{"compound": "Li3LaAs2", "space_group": "P-3m1, #164", "method": "r2SCAN meta-GGA", "mean Bader basin volume (Li) [Å³]": 3.7, "mean Bader basin volume (La) [Å³]": 23.0, "mean Bader basin volume (As) [Å³]": 40.8}
{"compound": "C10H11BrO", "space_group": "P2_1, #4", "method": "r²SCAN+rVV10", "mean Bader basin volume (C) [Å³]": 9.8, "mean Bader basin volume (H) [Å³]": 6.2, "mean Bader basin volume (O) [Å³]": 15.2, "mean Bader basin volume (Br) [Å³]": 33.8}
{"compound": "CoAu3Al6", "space_group": "P3m1, #156", "method": "r2SCAN meta-GGA", "mean Bader basin volume (Co) [Å³]": 24.3, "mean Bader basin volume (Au) [Å³]": 31.1, "mean Bader basin volume (Al) [Å³]": 7.5}
{"compound": "Ta4ZnSi", "space_group": "I422", "method": "r2SCAN meta-GGA", "mean Bader basin volume (Ta) [Å³]": 16.5, "mean Bader basin volume (Zn) [Å³]": 14.4, "mean Bader basin volume (Si) [Å³]": 16.9}
{"compound": "Ni7GaP2", "space_group": "I4/mmm, #139", "method": "r2SCAN meta-GGA", "mean Bader basin volume (Ni) [Å³]": 11.0, "mean Bader basin volume (Ga) [Å³]": 11.4, "mean Bader basin volume (P) [Å³]": 12.8}
{"compound": "MnFeIr6", "space_group": "P4/mmm, #123", "method": "r2SCAN meta-GGA", "mean Bader basin volume (Mn) [Å³]": 8.9, "mean Bader basin volume (Fe) [Å³]": 9.0, "mean Bader basin volume (Ir) [Å³]": 15.5}
{"compound": "VFeB3", "space_group": "Cmcm", "method": "r2SCAN meta-GGA", "mean Bader basin volume (V) [Å³]": 7.8, "mean Bader basin volume (Fe) [Å³]": 9.0, "mean Bader basin volume (B) [Å³]": 7.5}
{"compound": "PdNb3S6", "space_group": "P6322", "method": "r2SCAN meta-GGA", "mean Bader basin volume (Pd) [Å³]": 15.5, "mean Bader basin volume (Nb) [Å³]": 13.0, "mean Bader basin volume (S) [Å³]": 21.2}